Sr₂Sn(Se₄)(OH)₆·6H₂O (P-1)
functional: r2SCAN+rVV10
elastic constant C44: 6.7 GPa
elastic constant C55: 8.4 GPa
elastic constant C66: 24.1 GPa
elastic constant C14: 0.4 GPa
elastic constant C15: -0.4 GPa
elastic constant C16: 5.0 GPa

ordered Hf₀.₂₅Zr₀.₇₅Mn₂ (R3m)
functional: DFT (r2SCAN)
elastic constant C11: 185 GPa
elastic constant C12: 24.9 GPa
elastic constant C13: 22.4 GPa
elastic constant C33: 187 GPa
elastic constant C44: 75.8 GPa
elastic constant C14: -5.0 GPa

Zr3Zn11 (Immm)
functional: DFT (r2SCAN)
elastic constant C11: 186 GPa
elastic constant C12: 106 GPa
elastic constant C13: 60.0 GPa
elastic constant C22: 127 GPa
elastic constant C23: 97.9 GPa
elastic constant C33: 180 GPa

C₁₆H₁₃ClN₂S (P-1)
functional: r2SCAN+rVV10
elastic constant C11: 17.9 GPa
elastic constant C12: 5.6 GPa
elastic constant C13: 10.7 GPa
elastic constant C22: 26.0 GPa
elastic constant C23: 7.6 GPa
elastic constant C33: 18.3 GPa